Simulation summary

- ordered CdS$_{0.2}$Se$_{0.2}$Te$_{0.6}$ in #160, on the lattice of Hg5SSeTe3: PBEsol (remark: doubtful: the gap is so narrow that the bands may be crossed or inverted) calculated direct gap E$_{g}$,dir 0.092 eV
- ordered In$_{0.5}$Al$_{0.5}$P in #12: MS-B86bl electronic density of states near the Fermi level (within about 0.4 eV) 0.406 states/eV per atom